[PBEsol+DMFT at 600 K with a fixed double counting] cobalt distannide (CoSn2) (I4/mcm), double counting: fixed, kelvin: 600: percentage of magnetic-ion-derived states at the poorer edge of the DMFT gap E_g, reported as 0 if E_g is zero or set by a wide band = 0.0 %